According to PBEsol + transition-state theory with r2SCAN vibrations, Pd2Si (#189) (at stoichiometry) (remark: the same calculation in r2SCAN missed its lab check on diffusion in compounds; the vibrations may not be converged with the k-points; a lower path may exist; may depend on the cell's size; the crystal distorts easily, so it may depend on the cell; may be far off, as the crystal is nearly unstable) has a log10 D of whole formula units (D in cm²/s, net transport, not tracer) at 100 °C, perpendicular to the c axis of -50.9, a log10 D of whole formula units (D in cm²/s, net transport, not tracer) at 300 °C, perpendicular to the c axis of -34.5 and a log10 D of whole formula units (D in cm²/s, net transport, not tracer) at 400 °C, perpendicular to the c axis of -29.8.